Within r2SCAN+rVV10, an Au_Mg center in Mg3CdTe4 [#215] (an ordered alloy) (remark: this charge state isn't settled) is found to have a nearest-neighbour Au–Te distance, charge state +1 of 2.70 Å and a Δr(Au) from the lattice site, q = +1 of 0.16 Å.